DFT results

DFT-r2SCAN gives CdSbAsO6 [P312, #149] a DOS effective mass of electrons mde of 0.27 mₑ, an effective electron mass mn* in the direction of lowest mass of 0.26 mₑ, a largest principal value of the conduction-band effective mass tensor of 0.32 mₑ, a splitting between the lowest and next conduction bands at the conduction band minimum of 3.64 eV, a m*_DOS,h of 8.57 mₑ and a minimum eigenvalue of the hole effective-mass tensor of 2.43 mₑ.
DFT-HSE06 predicts that Ba(NO2)Cl [Pmmn, #59] has a theoretical minimum direct band gap of 3.81 eV.